First-principles data

- Rb2LiY4CuTa8O28 in C2, (100) surface: DD-RSH-CAM, as a correction to r2SCAN ionisation energy by DD-RSH-CAM 4.90 eV, electron affinity by DD-RSH-CAM 0.05 eV
- tetragonal SnTe4 in I41/a, #88: r2SCAN+rVV10, with faces that a learned potential relaxed and DFT didn't formation energy of a 5 nm particle, from slabs that a learned potential relaxed and DFT didn't 0.048 eV per atom
- trigonal B3Hf6Tl4(0001) surface in P-3m1, #164: r2SCAN meta-GGA (remark: on (0001), next to Tl) barrier to splitting gaseous H2 in r2SCAN 1 eV, transition-state energy for splitting H2 in r2SCAN 1.00 eV, energy of H2's fragments side by side in r2SCAN 0.33 eV
- Fr2Si4O9 in P63/m: r2SCAN meta-GGA hole self-trapping energy 0.59 eV, depth of the self-trapped hole's level 1.95 eV
- rhombohedral I7Sc6TaTe7 in R32, #155: optB86b-vdW (remark: the magnetic order is undecided) largest atomic moment 0.85 μB, magnetisation 0.03 T, size of the spin polarisation at Fermi level 99 %
- tetragonal As2Mo2O11 in P4/n, #85: r2SCAN+rVV10 formation energy -1.6 eV/atom
- orthorhombic Hf2O5Zn in Cmcm, #63: r2SCAN meta-GGA bulk modulus 167 GPa
- Ir2TaO6 in P42/mnm, neutral O vacancy: r2SCAN meta-GGA change of the net moment by a vacancy -0.39 μB
- triclinic Al3O7Ta in P-1, #2: r2SCAN meta-GGA shear modulus 112 GPa, Young's modulus 285 GPa
- trigonal IKNiO6 in P312, #149: DD-RSH-CAM with spin-orbit coupling calculated excess of the least direct gap over the band gap by DD-RSH-CAM 0.05 eV
- monoclinic N5Ti6 in C2/m, #12: r2SCAN meta-GGA shear modulus 161 GPa, Young's modulus 397 GPa
- orthorhombic HgS3Zn2 in Fdd2, #43: HSE06 hybrid DFT calculated least direct gap 2.09 eV, calculated band gap with spin-orbit coupling 2.07 eV, density 5.45 g/cm³, energy above competing phases 10 meV/atom
- rhombohedral As2Cs6TeZn(0001) surface in R-3m, #166: r2SCAN+rVV10 semilocal ionisation energy 2.20 eV, semilocal electron affinity 1.05 eV
- NaSr4GdYAl(BO3)6 in P1: r2SCAN meta-GGA volume 12 Å³/atom
- orthorhombic NiOV3 in Cmcm, #63: r2SCAN meta-GGA net magnetic moment 0.0 μB/atom
- monoclinic As8Na2Sn2Zn7 in Pm, #6: HSE06 hybrid DFT calculated least direct gap 0.34 eV
- monoclinic MoO2Sn(001) surface in C2/m, #12: RPBE adsorption energy of O by RPBE 0.44 eV, adsorption energy of CO by RPBE -0.01 eV, adsorption energy of O less that of CO by RPBE 0.46 eV
- tetragonal Be2InLiTe4 in I-4, #82, Na replacing Be (Na(Be)): r2SCAN, against HSE06's band edges defect's acceptor level, above the valence-band top 0.25 eV, defect's deepest level, from the nearer band edge 0.25 eV, peak energy of the acceptor's emission 1.65 eV, defect's classical barrier to capture 6.26 eV
- orthorhombic HfN10Ta5(010) surface in Amm2, #38: r2SCAN meta-GGA work function 4.2 eV
- cubic Bi2Mn3O11Y in Pn-3, #201: r2SCAN meta-GGA volume 11 Å³/atom
- monoclinic ReSi4V(100) surface in P21/m, #11: r2SCAN meta-GGA surface energy 2.2 J/m2
- KCa4Hg2TlC16 in C2/m: r2SCAN+rVV10 formation energy -0.2 eV/atom
- orthorhombic ordered BeTe0.25Se0.75 in Pmn21, #31, face: (1 0 0), atoms: as cut: a search for surface states (r2SCAN) calculated part of the gap that surface states fill 0.81 eV, calculated reach of filled surface states into the gap 0.00 eV, calculated reach of empty surface states into the gap 0.81 eV
- trigonal InRh2Sn2 in P-3m1, #164: r2SCAN meta-GGA net magnetic moment 0.0 μB/atom